Computed values

Within HISS, a missing N atom with added S near the SiO2/Si3N4 interface (1.1 Å into the amorphous SiO2 from interface 1) (remark: one site in one model; a metastable level in HSE06; the same calculation in HSE06 missed its lab check) is found to have a transition level above valence band of amorphous Si3N4 (+1/0) of 3.22 eV and a transition level above valence band of amorphous Si3N4 (0/-1) of 3.30 eV.